Simulation summary

* tetragonal Au2Pd9Pt (P4/mmm), neutral palladium monovacancy (VPd) (site 1 of 4), periodic cell with 24 atoms: TM electronic DOS in a window of about ±0.4 eV centered on the Fermi energy 1.404 states/eV per atom